First-principles data

crystal & space group & case & functional & isotropic ¹³C hyperfine coupling a [MHz] & axial ¹³C hyperfine coupling b (A∥ = a + 2b) [MHz] & net spin on the atom (in its Voronoi cell) [electrons] \\
\hline
4H-SiC & P63mc & O on C's site, 4H polytype, charge +1, spin 1/2, on the hexagonal site of C, about Cs symmetry, nucleus: C with 4 Si at 1.88 to 1.90 Å, 4.59 Å from the atom with the most spin, mean of 2 alike & PBEsol on HSE06 geometries & 19.6 & 0.91 & 0.012 \\